DFT results

Q: What does r2SCAN+rVV10 give for one Sn atom on free-standing single-layer 1H-MoS$_{2}$ with 3 vacant S columns around one ring (remark: not checked against measurements; leaving the opening costs more)?
A: The permeation barrier across the sheet, referenced to the landing site is 2.00 eV.

Q: What does r2SCAN+rVV10 give for one Co atom on free-standing monolayer 1H-MoTe2 with one Mo vacancy (remark: not checked against measurements; the atom falls into the opening, which then holds it; a hop in from further out wasn't calculated; leaving the opening costs more)?
A: The permeation barrier across the sheet, referenced to the landing site is 0.00 eV.

Task: estimate the RPBE on r2SCAN+rVV10 geometries result for single Sr adatom on a free-standing pristine 1T-SnS$_{2}$ monolayer (remark: not checked against measurements; a trap on the path costs more to leave).
Answer: permeation barrier across the sheet, referenced to the landing site 1.65 eV

Q: What does rev-vdW-DF2 give for Ca/1H-TaS$_{2}$ free-standing monolayer with one S2 double vacancy, both S atoms of a column removed (one Ca atom) (remark: not checked against measurements; a trap on the path costs more to leave)?
A: The permeation barrier across the sheet, referenced to the landing site is 3.12 eV.

Task: estimate the r2SCAN+rVV10 result for one Sn atom on free-standing monolayer 1H-MoSe2 with two Se vacancies, one in each face and as close as they can be (remark: not checked against measurements).
Answer: permeation barrier across the sheet, referenced to the landing site 2.47 eV

Q: What does HSE06+rVV10 on r2SCAN+rVV10 geometries give for Cu adatom on free-standing 1L 1H-WSe$_{2}$ with one V_W point defect (remark: not checked against measurements; assumes that the spin changes freely; leaving the opening costs more)?
A: The penetration barrier from above, relative to the landing site is 0.10 eV and the bottom-to-top penetration barrier (E$_{b}$) from the as-landed adsorbed state is 0.10 eV.

Q: What does RPBE on r2SCAN+rVV10 geometries give for Ir adatom on free-standing graphene with a divacancy (remark: not checked against measurements; leaving the opening costs more)?
A: The permeation barrier across the sheet, referenced to the landing site is 0.96 eV.

Q: What does RPBE on r2SCAN+rVV10 geometries give for one cadmium atom on a free-standing, defect-free hexagonal BN monolayer (remark: not checked against measurements)?
A: The permeation barrier across the sheet, referenced to the landing site is 10.36 eV.